Computed values

With HSE06+D3, we obtain for COS in R3m (+2% biaxial strain in the (10-10) plane, other dimensions held) a mean NN distance of 1.290 angstrom, a shortest S–neighbor distance in the first coordination shell of 1.548 angstrom and a distance from S to its farthest first-shell neighbor of 1.548 angstrom. Calculations on Cd3Y4Fe2 intermetallic in #10 with HSE06 hybrid DFT (remark: doubtful: it relaxed to a cell whose proportions differ from the given one's by over 8%) yield a net magnetization of 0.45 μB/atom.